First-principles data

r²SCAN+rVV10 gives a W_Te× center (site 6 of 7) in WV₃SeTe₇ (space group R3m, rhombohedral) (36-atom supercell) an avg. 1NN radial relaxation around the defect (+ outward, − inward) of 0.123 Å and a maximum host-atom displacement Δr_max of 0.225 Å.

SevenNet-0 (machine-learned potential) gives SrCa3Al4O10 (space group P1) a formation energy from the elements of -3.04 eV/atom.